Calculated properties

According to transition-state theory on rev-vdW-DF2//r²SCAN+rVV10, the reaction O-H* + MoOF4 → O-MoOF3* + HF at a full inhibitor layer of bis(dimethylamino)dimethylsilane (bound by SiMe2(NMe2)2 + H* → SiC4H12N* + C2H7N; 2.1 per nm²), less one molecule per cell, on a-SiO2 (4.1 OH/nm²) (1.45 nm² cell, gas at 10 Pa) (remark: not checked against measurements; one patch of a glass that a learned potential made; the reference layer relaxed to a lower form; the slab has a lower form; with estimated vibrations) has a log₁₀ of the net reaction rate per surface site (s⁻¹) at 250 °C, side reactions ignored of -2.2, a log₁₀ of the net reaction rate per surface site (s⁻¹) at 400 °C, side reactions ignored of -1.8 and a log₁₀ of the net reaction rate per surface site (s⁻¹) at 550 °C, side reactions ignored of -1.6.
According to RPBE on r²SCAN+rVV10 geometries, Cu on free-standing 1L h-BN with a V_B under +4% biaxial strain (tensile) (remark: the same calculation in r2SCAN+rVV10 missed its lab check) has an E_b at the lowest-energy site, relative to the free atom (positive = bound) of 5.65 eV, a transition-state energy for penetration relative to the free atom of -5.26 eV, an energy of the most strongly bound site measured from the adatom state on the pristine sheet of -5.69 eV and an energy change from an adatom on the pristine sheet to the transition state for crossing the sheet of -5.30 eV.
At the DFT-PBEsol level, lanthanum-doped tetragonal ZrO2 (space group P42/nmc) with La on 18.8% of its cation sites and compensating vacancies on 4.69% of its O sites (stress-free, one quasi-random Zr26La6O61 cell) (remark: not checked against measurements; the tetragonal cell is distorted, and is tetragonal only on average; nearer to cubic than to tetragonal) shows a smallest pseudocubic lattice constant of 5.183 Å, a pseudocubic lattice parameter b_pc, with a_pc ≤ b_pc ≤ c_pc of 5.193 Å and a longest edge of the pseudocubic cell of 5.213 Å.
At the DFT-r2SCAN level, MnP-type platinum silicide (r2SCAN structure, axes b < a < c) (remark: the lattice has imaginary phonons at 295 K in one or more functionals) shows a ballistic conductance per unit area across the (001) plane of 0.398 ×10¹⁵ S/m², a ballistic conductance per unit area across the (100) plane of 0.455 ×10¹⁵ S/m², a ballistic conductance per unit area across the (010) plane of 0.429 ×10¹⁵ S/m², a ballistic conductance per unit area across the (110) plane of 0.439 ×10¹⁵ S/m², a ballistic conductance per unit area across the (101) plane of 0.453 ×10¹⁵ S/m² and a ballistic conductance per unit area across the (011) plane of 0.437 ×10¹⁵ S/m².
At the DD-RSH-CAM level, the point defect Ni_Si in silicon-I (remark: less sure for a partly filled d or f shell; this method missed its lab check) shows a (-1/0) acceptor level above the valence band of 0.43 eV and a (-1/0) acceptor level below the conduction band of 0.66 eV. In the lab, Si (Fd-3m) shows a defect level above the valence band of 0.76 eV (for Ni, acceptor) and a defect level below the conduction band of 0.39 eV (single crystal, for Ni, acceptor, substitutional, DLTS).
At the DFT-r2SCAN level, an In atom (neighbours O at 2.13, 2.17, 2.19, 2.20 and 2.26 Å; H at 1.97 Å; nearest metal Zn at 3.14 Å; 1.97 Å from the defect) at an O vacancy holding one H (charge +1; as H on metal; the missing O was bonded to 3 In and 1 Ga; nearest metals In at 2.1 Å, In at 2.2 Å, Ga at 2.3 Å, In at 2.3 Å and Ga at 3.3 Å) in InGaZnO4 with an amorphous structure (remark: not checked against measurements; a learned potential made the glass; without the cell's charged background, about 0.2 eV higher per unit of positive charge; with the core hole its sign may differ) shows an initial-state In 1s core-level binding energy shift relative to the In average in the defect-free film of 0.26 eV and an initial-state ΔBE(In 1s) vs. the same atom without the defect of 0.38 eV.
According to rev-vdW-DF2 on r²SCAN+rVV10 geometries, one CO2 molecule in OH-containing amorphous SiO2 (OH/Si molar ratio 1/6, cell composition Si36O75H6) (at one cell's lowest site, centred 3.02 Å from the nearest atom of the undisturbed glass, closest contact O to O 2.99 Å) (remark: not checked against measurements; the glass is a bond-switching model) has an incorporation energy relative to the isolated gas species (negative if bound) of -0.44 eV.
At the LAK + Landauer transport level, interstitial C at the (011) twin boundary in C54 TiSi2 (3.53 solute atoms per nm², with a the shortest axis and c the longest) (remark: the same calculation in r2SCAN missed its lab check on pure metals' clean boundaries) shows a change in specific resistance relative to the clean grain boundary of 1.21 fΩ m², a RA product of 2.02 fΩ m², a mean reflection coefficient for electrons of 55.5 % and a specific Landauer conductance (per unit area) of 0.2744 ×10¹⁵ S/m².